Simulation summary

Compound, Symmetry, Case, Functional, Remark, Result
Zr2MnCoSi2, P21/m, -, r²SCAN, -, K0 140 GPa
ScNi4Be8, I4/mmm, compare: mixture, GGA-PBEsol, -, V_PBEsol 9.44 Å³ per atom; PBEsol formation energy -0.353 eV/atom
trigonal LaCr2B3, P-3m1, -, r²SCAN, -, net magnetization 0.00 μ_B/atom
rhombohedral Ba2Mg(NH2)6, R-3, -, r²SCAN, -, density 3.09 g/cc; decomposition energy (negative if stable) 26 meV/atom; atomization energy per atom 3.56 eV/atom
lautite (CuAsS), Pnma, (301) surface, r²SCAN, -, work function φ 5.07 eV
rhombohedral Al4Ge3, R-3m, -, r²SCAN, -, ΔHf 0.08 eV/atom
monoclinic Pb3ZrO5, P2_1/c, -, "PET-MAD, harmonic, on a structure that the potential relaxed and DFT didn't", -, "wavenumber of the lowest-lying q = 0 optical phonon computed with an ML potential (negative for an unstable mode) 11 cm-1; maximum phonon frequency at Γ from a machine-learned interatomic potential (no NAC) 771 cm-1; lowest phonon frequency at cell-doubling wavevectors from a machine-learning potential (negative if imaginary) 6 cm-1; imaginary soft-mode frequency from an ML potential (most negative value, 0 if none) 0 cm-1; highest phonon frequency from a machine-learned interatomic potential 771 cm-1; average phonon frequency from a machine-learning interatomic potential 274 cm-1"
KFe2P4, I4/mmm, -, r²SCAN, -, volume 16.8 Å³ per atom
monoclinic Ni7B, C2/m, -, r²SCAN, the magnetic order is undecided, largest local moment 0.83 μ_B; μ_0M_s 0.45 T; Fermi-level spin polarization magnitude 56 %; FM stabilisation energy against the most favourable competing order 0.0 meV per magnetic atom
tetragonal LaMoO4, P4/nmm, -, r2SCAN+U, -, density 5.62 g/cc; decomposition energy (negative if stable) 172 meV/atom
triclinic TiPt3Sb5, P1, -, r2SCAN+rVV10, -, ΔHf -0.56 eV/atom
NbO(SeO3)F, P21/c, -, r2SCAN+rVV10, -, density 4.24 g/cc; decomposition energy (negative if stable) -4 meV/atom; atomization energy per atom 5.21 eV/atom
tetragonal Mn4N3, P4/nmm, transition: Néel, r2SCAN disordered spins, -, mean-field estimate of T_N from the spin-disordered state 918 K
triclinic Ga6B, P1, -, r²SCAN, -, density 5.80 g/cc; decomposition energy (negative if stable) 70 meV/atom; atomization energy per atom 3.25 eV/atom; DOS(EF) 0.17 per eV per atom
triclinic HgGe2Bi2, P-1, -, r2SCAN+rVV10, -, volume 29.2 Å³ per atom
orthorhombic La2BiS5, Pbam, -, r2SCAN+rVV10, -, net magnetization 0.00 μ_B/atom
rhombohedral Y2Mn3Ga, R-3m, (0001) facet, r²SCAN, -, work function φ 3.05 eV
monoclinic ZrV2O5, C2/c, -, r2SCAN+U, -, ΔHf -2.94 eV/atom
Nb3Mo2C, C2/m, -, r²SCAN, -, density 8.76 g/cc; decomposition energy (negative if stable) 39 meV/atom; atomization energy per atom 6.68 eV/atom; DOS(EF) 0.40 per eV per atom
cubic V15WFe32Al16, Im-3m, -, r²SCAN, -, shear modulus 163 GPa; Young's modulus E 399 GPa
cubic Mn3CoGe, P2_13, (100) facet, r²SCAN, -, E_surf 1.67 J/m²
tetragonal KLiMn5Cu2As5, P4/nmm, -, r²SCAN, -, largest local moment 3.96 μ_B; μ_0M_s 0.00 T; Fermi-level spin polarization magnitude 0.00 %; FM stabilisation energy against the most favourable competing order -333 meV per magnetic atom
cubic Ti2CrMn, Fm-3m, -, r²SCAN, -, K0 131 GPa
orthorhombic RhAl2Si, Pnma, spin polarization neglected, r²SCAN, -, ΔHf -0.55 eV/atom